Simulation summary

Calculations on the (11-1) surface plane of V5Se8 (C2/m) with RPBE yield an adsorption energy of N by RPBE of 1.50 eV.
Calculations on Dy5Ni2Sb (I4/mcm) with r²SCAN+rVV10 yield an energy of formation of -0.60 eV/atom.
With r2SCAN meta-GGA, we obtain for a lithium interstitial in Hf6N5 (C2/m) a binding energy of one added Li atom of -3.72 eV, a voltage for one added Li atom of -3.72 V, a volume that one added Li atom takes up of 8.6 Å³ and a change of the cell's net moment with one Li atom added of 0.00 μB.
Calculations on Au3Zr (Pmmn) with r2SCAN meta-GGA yield a volume of 18.3 Å³/atom.
Calculations on ytterbium(II) oxide (Fm-3m) with r²SCAN+rVV10 yield a density of 11.74 g/cm³, an energy above competing phases of -169 meV/atom and a cohesive energy of 5.81 eV/atom.
With r2SCAN meta-GGA, we obtain for the (11-23) surface of Hg5Te4S (R3m) a surface energy of 0.15 J/m2.
With r2SCAN meta-GGA, we obtain for FeZr3Si3 (C2/m) an energy of formation of -0.85 eV/atom.
Calculations on Ag2Te4O11 (P-1) with HSE06 hybrid DFT yield a theoretical band gap of 2.90 eV.